Within GGA-PBE, B2AsSb (R3m) (+2% uniaxial strain along [0001]) is found to have a computed band-gap energy of 0.73 eV.
Within GGA-PBE, C14 Laves phase TiFe2 (P63/mmc) (remark: doubtful) is found to have an a-axis lattice constant of 4.764 Å, a lattice parameter c of 7.753 Å, a density of 6.956 g/cm3, an average nearest-neighbor distance ⟨d_NN⟩ of 2.496 Å, a shortest center-to-vertex distance in the Fe coordination polyhedron of 2.346 Å and a longest Fe bond length in the first coordination shell of 2.417 Å. Experimentally, TiFe2 (P63/mmc) has a = 4.786, c = 7.81 Å (MgZn2 type, 69.5 at% Fe).
Within PET-OMat-S (machine-learned potential), NbTi5C2N2 (C2) (-2% biaxial strain in the (001) plane) is found to have an average volume per atom of 11.6 A^3/atom.
Ge7C (Amm2) was studied in GFN1-xTB (tight binding) (remark: without LO-TO splitting), where its highest optical phonon frequency at Γ equals 401 1/cm.